Computed values

With r2SCAN meta-GGA, we obtain for Ag6Zn3F14 (P3) a valence-band effective DOS at 300 K of 1.2e+21 per cm³, a VB1–VB2 splitting in the spin channel of the VBM of 0.00 eV and a ΔE to VB top of opposite spin of 0.06 eV.
With r2SCAN meta-GGA, we obtain for V8W (I4/mmm) a V/N of 13.7 Å3/atom.
Calculations on Ag2CaSiTe4 (I222, no. 23) with r2SCAN+rVV10 yield an interband ε2 at 3 eV of 9.9 and an interband ε2 at 5 eV of 10.
Calculations on titanium tin nitride (Ti5Sn3N) (P63/mcm, no. 193) with r2SCAN meta-GGA yield a ρ × λ (worst axis) of 29.7 ×10⁻¹⁶ Ω m².
Calculations on BSiTa4 (P4/mcc, no. 124) with r2SCAN meta-GGA yield an EFG tensor eigenvalue Vzz for Ta of 7.11 ×10²¹ V/m², a Ta-site field-gradient asymmetry parameter of 0.41, a Ta quadrupolar coupling constant CQ (absolute value) of 545 MHz, a maximum tantalum nuclear quadrupole resonance (NQR) frequency of 115 MHz, an EFG tensor eigenvalue Vzz for Si of 4.04 ×10²¹ V/m² and a Si-site field-gradient asymmetry parameter of 0.00.
Calculations on La2AgAu3 intermetallic (Imm2, no. 44) with r2SCAN meta-GGA yield a 5d-projected electron count per La site in the occupied bands of 2.2, an occupied La 5d band center relative to the Fermi level of -2.62 eV, a 4f-projected electron count per La site in the occupied bands of 0.2, an occupied La 4f band center relative to the Fermi level of -2.52 eV, a 4d-projected electron count per Ag site in the occupied bands of 9.8 and an occupied Ag 4d band center relative to the Fermi level of -5.12 eV.
Calculations on Na4FeSbO6 (C2) with r2SCAN+U yield an effective mass of electrons of 5.30 m0.
Calculations on ScRh4Sn2 intermetallic (R-3m, no. 166) with r2SCAN meta-GGA yield a Bader volume averaged over Sc sites of 9.3 Å^3, a Bader volume averaged over Rh sites of 19.6 Å^3 and a Bader volume averaged over Sn sites of 16.7 Å^3.
With r2SCAN meta-GGA, we obtain for FeNi4Al5 intermetallic (P4/mmm, no. 123) a bulk modulus of 160 GPa.
With r2SCAN meta-GGA, we obtain for Mg6PtBi2 (P-62m) an unscreened free-carrier plasma energy ħω_p of 4.28 eV, a minimum unscreened ħω_p over polarizations of 3.70 eV, a lowest plasmon energy ħω_pl of 12.77 eV, a solar-weighted absorptance of an optically thick sample of 46 %, a daylight transmittance of a 10 nm film of 18 % and a width of the photon-energy range with hyperbolic dispersion of 0.00 eV.
Calculations on SrPdO3 (Pnma) with r2SCAN meta-GGA yield an energy above the convex hull of 43 meV atom⁻¹, a cohesion energy of 4.47 eV atom⁻¹ and a density ρ of 6.50 g/cm³.
Calculations on C38H34N6O2 (P-1) with r2SCAN+rVV10 yield a 2p-projected electron count per N site in the occupied bands of 3.3 and a centre of gravity of the occupied N 2p states with respect to the top of the valence band of -5.06 eV.
Calculations on rubidium cerium plutonium sulfide (Rb2Ce2PuS6) (C2/m, no. 12) with r2SCAN+rVV10 yield a ħω_p of 0.20 eV, a Fermi velocity vF (rms) of 0.17 ×10⁵ m/s, a product of electrical resistivity ρ and carrier mean free path λ of 241 ×10⁻¹⁶ Ω m², a min. plasma freq. of 0.02 eV, a largest intraband plasma frequency of 0.32 eV and a product of resistivity and electron mean free path along the most favourable axis of 108 ×10⁻¹⁶ Ω m².
Calculations on rubidium barium ruthenium oxide (RbBa2RuO5) (Immm, no. 71) with r2SCAN shifted to the HSE06 gap yield a long-wavelength index of refraction of 2.21, an electronic contribution to the dielectric constant of 4.89, a real refractive index (589 nm) of 2.38, a birefringence in the long-wavelength limit of 0.174, a birefringence (λ = 589 nm) of 0.329 and an energy at which direct absorption first reaches 1 per micrometre of 2.74 eV.
Calculations on C12H12AgK5N2O22S4 (P-1, no. 2) with r2SCAN+rVV10 yield a density of states effective mass for electrons of 9.5 m0, a NC (300 K) of 7.4e+20 per cm³, a ΔE to next CB of 0.06 eV, an effective mass of holes of 27 m0, an effective hole mass for density of states calculations of 13 m0 and a valence-band effective DOS at 300 K of 1.2e+21 per cm³.
With r2SCAN meta-GGA, we obtain for ZrRuPtZn intermetallic (F-43m, no. 216) an average Bader charge of Zr of 1.75 e, an average Bader charge of Ru of -0.71 e, an average Bader charge of Pt of -1.38 e and an average Bader charge of Zn of 0.35 e.
Calculations on titanium tin silicide (Ti5Sn3Si) (P63/mcm, no. 193) with r2SCAN meta-GGA yield an average Bader charge of Ti of 1.10 e, an average Bader charge of Sn of -1.39 e and an average Bader charge of Si of -1.33 e.
With r2SCAN meta-GGA, we obtain for Ni6Sn2P (P-62m) a N(EF) with SOC of 0.24 per eV per atom.
Calculations on FeIr3 intermetallic (Pm-3m, no. 221) with r2SCAN meta-GGA yield an elastic modulus c11 of 447 GPa, an elastic modulus c12 of 236 GPa and an elastic modulus c44 of 217 GPa.
With r2SCAN meta-GGA, we obtain for Au2NNi6S (R-3m, no. 166) a ħω_p of 2.91 eV, a Fermi velocity vF (rms) of 2.27 ×10⁵ m/s, a product of electrical resistivity ρ and carrier mean free path λ of 14.6 ×10⁻¹⁶ Ω m², a min. plasma freq. of 2.42 eV, a largest intraband plasma frequency of 3.13 eV and a product of resistivity and electron mean free path along the most favourable axis of 12.5 ×10⁻¹⁶ Ω m².
Calculations on C10H8N2O4S (P-1, no. 2) with HSE06 hybrid DFT yield a calculated minimum direct energy gap of 3.18 eV and a calculated band gap in the presence of spin-orbit coupling of 3.15 eV.
Calculations on SrAu6In2Al2 intermetallic (C2/m, no. 12) with r2SCAN meta-GGA yield a Bader volume averaged over Sr sites of 18.5 Å^3, a Bader volume averaged over Au sites of 25.3 Å^3, a Bader volume averaged over In sites of 18.8 Å^3 and a Bader volume averaged over Al sites of 8.5 Å^3.
Calculations on cerium silver fluoride (CeAg3F7) (Cm, no. 8) with r2SCAN meta-GGA yield an elastic modulus c11 of 80.8 GPa, an elastic modulus c12 of 46.6 GPa, an elastic modulus c13 of 42.3 GPa, an elastic modulus c22 of 53.6 GPa, an elastic modulus c23 of 42.1 GPa and an elastic modulus c33 of 74.0 GPa.
Calculations on NdFe4Al8 intermetallic (I4/mmm, no. 139) with r2SCAN meta-GGA yield a minimum Fe–Fe interatomic distance of 2.50 Å, a nearest-neighbour bond length d(Fe–Al) of 2.54 Å and a nearest-neighbour bond length d(Nd–Al) of 3.03 Å.